When In$_2$AuAg$_2$Sb$_2$ [#2] is calculated with r²SCAN, the calculated bandgap is 0.00 eV.

We ran PET-MAD-S 1.6 (machine-learned potential) on Sn$_2$ScGe [#63] and found that its formation enthalpy is -0.28 eV/atom.

We ran LDA on VMo$_3$S$_6$Se$_2$ [#44] (remark: doubtful) and found that its density of states N(E) averaged over approximately E$_F$ ± 0.4 eV is 0.311 states/eV per atom.

We ran PET-OMAD-S (machine-learned potential) on InZr$_2$ [#194] and found that its lowest zone-center optical phonon frequency (negative if imaginary) is 63.95 cm^-1.

We ran PET-MAD-S 1.6 (machine-learned potential) on a tin substitutional on molybdenum in A15 Mo$_3$Ge (1 in 24) and found that its substitution energy is 2.83 eV.

When the (010) surface of HgMg$_2$Se$_3$ [#9] (6.4 Å film) is calculated with rev-vdW-DF2, the ionization energy is 6.06 eV.

We ran HSE06 on neutral lithium in an interstitial position in W$_3$NbSe$_6$Te$_2$ [#6] (24-atom cell) (remark: doubtful: the cells may differ in a second way, such as a distortion that only some of them made, so their differences needn't come from the stated change) and found that its density of states N(E) averaged over approximately E$_F$ ± 0.4 eV is 0.158 states/eV per atom.

When a nanosheet of PdN$_2$O$_6$ [#14] (1 layer) is calculated with optB88-vdW, the ionization energy is 7.18 eV.

When RuRh2 [P-3m1] is calculated with HSE06, the calculated bandgap is 0.00 eV.

We ran HISS on the (0001) surface of Ag$_2$Au$_2$Mg$_3$ [#166] (20.1 Å film) (remark: doubtful) and found that its density of states N(E) averaged over approximately E$_F$ ± 0.2 eV is 0.221 states/eV per atom.

When CoNb [#62] is calculated with r²SCAN+rVV10, the volume per atom is 14.0 A^3/atom.

When a scandium substitutional on lanthanum in Pt$_3$RhLa$_2$Si$_4$ [#21] (1 in 6) is calculated with MACE-MPA-0 (machine-learned potential), the substitution energy is 0.86 eV.